Within r²SCAN, Cl on O's site in beta-Ga2O3 [C2/m] (threefold (two octahedral Ga neighbors) O site, charge +1) is found to have a distance between Cl and its nearest Ga neighbour of 2.28 Å, a Cl–Ga stretching force constant for the nearest Ga atom of 5.3 eV/Å², an interatomic distance r(Cl–Ga) to the 2nd through 3rd closest Ga atoms of 2.39 Å and a bond-stretching force constant between chlorine and each of its 2nd to 3rd closest gallium atoms of 3.0 eV/Å².